Computed values

compound & case & functional & remark & result \\
\hline
bare Ir(111) & ordered monolayer of the phosphonic acid C6H2F5O3P (R-PO(OH)2 → RPO3H* + ½ H2, R = pentafluorophenyl), 3.14 molecules per nm², 2 per cell & rev-vdW-DF2 & this kind of calculation missed its lab check; such changes were mostly too negative & work function shift ΔΦ on coating -0.91 eV \\
pristine m-ZrO$_{2}$(-111) & ordered monolayer of the phosphonic acid C6H2F5O3P (R-PO(OH)2 → RPO3H* + H*, R = pentafluorophenyl, H* on a surface anion), packing density 3.38 molecules/nm², 3 per supercell & r2SCAN+rVV10 on rev-vdW-DF2 geometries & this kind of calculation missed its lab check; such changes were mostly too negative; protons moved, so the layer isn't quite the equation's product & work function change upon coating (vacuum level shift, no band bending) 0.39 eV \\
clean Cu(100) & ordered monolayer of C6H6O (R-OH → RO* + ½ H2, R = phenyl), packing density 3.94 molecules/nm², 2 per supercell & optB88-vdW on rev-vdW-DF2 geometries & this kind of calculation missed its lab check; such changes were mostly too negative; noisy by about 0.05 eV & work function shift ΔΦ on coating -0.50 eV \\
bare Ru(0001) & ordered monolayer of the phosphonic acid C18H39O3P (R-PO(OH)2 → RPO3* + H2, R = octadecyl), 4.54 molecules per nm², 2 per cell & BEEF-vdW on rev-vdW-DF2 geometries & this kind of calculation missed its lab check; such changes were mostly too negative & work function shift ΔΦ on coating -0.97 eV \\
clean Al(111) & ordered monolayer of the thiol C12H23F3S (R-SH → RS* + ½ H2, R = 12,12,12-trifluorododecyl), packing density 4.15 molecules/nm², 2 per supercell & optB88-vdW on rev-vdW-DF2 geometries & this kind of calculation missed its lab check; such changes were mostly too negative; noisy by about 0.05 eV; a thicker slab binds a little more weakly & work function shift ΔΦ on coating 0.95 eV \\
bare Rh(111) & ordered monolayer of the alcohol C12H26O (R-OH → RO* + ½ H2, R = dodecyl), 4.02 molecules per nm², 1 per cell & rev-vdW-DF2 & this kind of calculation missed its lab check; such changes were mostly too negative & work function shift ΔΦ on coating -1.44 eV \\
uncovered β-Mo$_{2}$N (001) surface & ordered monolayer of the carboxylic acid C13H26O2 (R-COOH → RCOO* + ½ H2, R = dodecyl), packing density 5.54 molecules/nm², 1 per supercell & rev-vdW-DF2 & this kind of calculation missed its lab check; r2SCAN+rVV10's magnetism here may be an artefact; such changes were mostly too negative & work function shift ΔΦ on coating -1.02 eV \\
hydroxylated α-Al$_{2}$O$_{3}$(0001) (15.3 bridging OH/nm²) & ordered monolayer of the silanetriol C6H3F5O3Si (O-H* + R-Si(OH)3 → O-Si(OH)2R* + H2O, R = pentafluorophenyl), packing density 3.41 molecules/nm², 2 per supercell & BEEF-vdW on rev-vdW-DF2 geometries & this kind of calculation missed its lab check; such changes were mostly too negative; the silanes aren't cross-linked & work function change upon coating (vacuum level shift, no band bending) 1.89 eV \\
bare tetragonal SrTiO3(001), SrO-ended & ordered monolayer of the carboxylic acid C11H5F17O2 (R-COOH → RCOO* + H*, R = 1H,1H,2H,2H-perfluorodecyl, H* on a surface anion), 2.2 molecules per nm², 2 per cell & r2SCAN+rVV10 on rev-vdW-DF2 geometries & this kind of calculation missed its lab check; such changes were mostly too negative & work function change upon coating (vacuum level shift, no band bending) 1.74 eV \\
bare (110)-oriented RuAl surface & ordered monolayer of the phosphonic acid C6H2F5O3P (R-PO(OH)2 → RPO3H* + ½ H2, R = pentafluorophenyl), packing density 3.19 molecules/nm², 2 per supercell & optB88-vdW on rev-vdW-DF2 geometries & this kind of calculation missed its lab check; r2SCAN+rVV10's magnetism here may be an artefact; such changes were mostly too negative; noisy by about 0.05 eV & work function shift ΔΦ on coating -0.29 eV \\
bare (100)-oriented TiN surface & ordered monolayer of the thiol C11H22S (R-SH → RS* + ½ H2, R = undec-10-enyl), packing density 4.48 molecules/nm², 2 per supercell & rev-vdW-DF2 & this kind of calculation missed its lab check; such changes were mostly too negative & work function shift ΔΦ on coating 1.48 eV \\
clean Pt(111) & ordered monolayer of the carboxylic acid C19H38O2 (R-COOH → RCOO* + ½ H2, R = octadecyl), packing density 5 molecules/nm², 1 per supercell & BEEF-vdW on rev-vdW-DF2 geometries & this kind of calculation missed its lab check; such changes were mostly too negative & work function shift ΔΦ on coating -2.00 eV \\